In3Cu3SiSe8 [P-4] by PBEsol -> lowest optical phonon at the zone centre (negative if imaginary) 49.54 cm⁻¹
Ba2Sc2P2O [I4/mmm] by PBEsol -> lowest optical phonon at the zone centre (negative if imaginary) 59.29 cm⁻¹, resistivity from phonons at 300 K (in the basal plane) 53.22 μΩ cm, resistivity from phonons at 300 K (along c) 110.6 μΩ cm, electron-phonon coupling constant λ 0.281, electrons' mean free path at 300 K 4.715 nm
ditungsten boride (W2B) [I4/mcm], uniaxial ε_[100] = +4.5%, ε_⊥ = 0 by r2SCAN -> lowest optical phonon at the zone centre (negative if imaginary) -97.80 cm⁻¹
HfGeO4 [I41/amd] by r2SCAN -> lowest optical phonon at the zone centre (negative if imaginary) 115.1 cm⁻¹, mean lattice thermal conductivity at 300 K 13.32 W/(m K), lattice thermal conductivity across the c axis at 300 K 12.71 W/(m K), lattice thermal conductivity along the c axis at 300 K 14.54 W/(m K), mean lattice thermal conductivity at 300 K with a single isotope of each element 13.42 W/(m K)
LaMg2As2 [P-3m1] by SOGGA -> lowest optical phonon at the zone centre (negative if imaginary) 120.1 cm⁻¹
AlCd8 [I4/mmm] by PBEsol -> lowest optical phonon at the zone centre (negative if imaginary) 49.49 cm⁻¹
In3Zr [I4/mmm], +2.4% biaxial (001) strain at constant perpendicular cell length by LDA -> lowest optical phonon at the zone centre (negative if imaginary) 70.06 cm⁻¹
InSc4YN6 [P3m1] by r2SCAN -> lowest optical phonon at the zone centre (negative if imaginary) 88.06 cm⁻¹, mean lattice thermal conductivity at 300 K 10.99 W/(m K), lattice thermal conductivity across the c axis at 300 K 12.80 W/(m K), mean lattice thermal conductivity at 300 K with a single isotope of each element 11.00 W/(m K)